Calculated properties

| Crystal | System | Theory | Remark | Result |
|---|---|---|---|---|
| glassy Ga₂O₃ | Ga atom (bonded to 4 O; 3.52 Å from the defect) at an O vacancy holding one H (charge +1; as H on metal; the missing O was bonded to 3 Ga; nearest metals Ga at 1.7 Å, Ga at 1.9 Å, Ga at 2.5 Å, Ga at 3.1 Å and Ga at 3.5 Å) | HSE06 on r2SCAN geometries | such values missed their lab check; a learned potential made the glass | quadrupole coupling C_Q of ⁷¹Ga 36.1 MHz |
| low-density a-InGaZnO₄ model with ρ = 5.53 g·cm⁻³ | Ga atom (neighbours O at 1.84, 1.88 and 1.88 Å; H at 1.58 Å; nearest metal Zn at 2.91 Å; 1.58 Å from the defect) at an O vacancy holding two H (charge 0; as two H on metals; the missing O was bonded to 1 In and 2 Ga; nearest metals Ga at 1.6 Å, In at 2.2 Å, Ga at 2.5 Å, Zn at 2.9 Å and Ga at 3.6 Å) | LAK on r2SCAN geometries | such values missed their lab check; a learned potential made the glass | quadrupole coupling C_Q of ⁷¹Ga -18.4 MHz; field-gradient asymmetry η 0.85 |
| amorphous 1:3:2 indium-gallium-zinc oxide | Ga atom (bonded to 4 O; 3.37 Å from the defect) at an O vacancy holding one H (charge -1; as H on metal; the missing O was bonded to 1 In, 1 Ga and 2 Zn; nearest metals Ga at 1.5 Å, Zn at 1.9 Å, Zn at 2.6 Å, In at 2.7 Å and Ga at 3.6 Å) | DFT (r2SCAN) | such values missed their lab check; a learned potential made the glass; it may ionize in a larger cell; metals trap two of the electrons, and in HSE06 such forms are almost never as stable as charge +1 | quadrupole coupling C_Q of ⁷¹Ga 19.3 MHz; field-gradient asymmetry η 0.54 |
| amorphous In-Ga-Zn oxide (In:Ga:Zn = 3:1:2) | Ga atom (bonded to 4 O at 1.85 to 1.90 Å), defect-free, quenched sample 1 | DFT (r2SCAN) | such values missed their lab check; a learned potential made the glass | quadrupole coupling C_Q of ⁷¹Ga -16.3 MHz; field-gradient asymmetry η 0.82 |